First-principles data

Calculations on Im-3m tantalum(110) on top of P6_3/mmc lithium phosphide (0001) with r2SCAN+rVV10 yield a shortest distance across of 2.55 Å and an interface dipole of 3.11 eV.

Calculations on Fm-3m palladium(100) on top of F-43m boron nitride (110) with r2SCAN+rVV10 yield a shortest distance across of 2.09 Å and an interface dipole of -0.153 eV.

Calculations on Im-3m Ta(100) on Pm-3m LaAlO3(100), fit 2 with r2SCAN+rVV10 yield a shortest distance across of 2.13 Å and an interface dipole of 1.80 eV.

With r2SCAN+rVV10, we obtain for Fm-3m Ag(110) on Pnma BaCu2S2(100), fit 3 a shortest distance across of 2.42 Å and an interface dipole of -0.613 eV.

Calculations on Fddd TiSi2(010) on I4/mmm Nd2O2Te(102) with r2SCAN+rVV10 yield a shortest distance across of 1.78 Å and an interface dipole of 1.98 eV.

With r2SCAN+rVV10, we obtain for P-6m2 tungsten carbide (10-10) on top of I4/mmm Ba3In2O6(001) a shortest distance across of 2.70 Å and an interface dipole of 2.22 eV.

With r2SCAN+rVV10, we obtain for P4/mmm manganese aluminum (001) on top of Im-3m vanadium(100) a shortest distance across of 2.28 Å.

Calculations on Fm-3m cobalt(110) on top of I-42d cadmium tin arsenide (110) with r2SCAN+rVV10 yield a shortest distance across of 2.40 Å and an interface dipole of 0.0514 eV.

With r2SCAN+rVV10, we obtain for Cmcm titanium disilicide (010) on top of I4/mmm Ca4Bi2O(001) a shortest distance across of 2.91 Å and an interface dipole of 0.826 eV.

With r2SCAN+rVV10, we obtain for P63/mmc Cr2AlC(0001) on P63/mmc CaIn2P2(0001) a shortest distance across of 2.56 Å and an interface dipole of 0.212 eV.

Calculations on Fm-3m HfO2(110) on P6222 CrSi2(10-10) with r2SCAN+rVV10 yield a shortest distance across of 1.74 Å.

Calculations on Fm-3m copper(110) on top of I-42d cadmium tin arsenide (110), fit 3 with r2SCAN+rVV10 yield a shortest distance across of 2.33 Å and an interface dipole of -0.243 eV.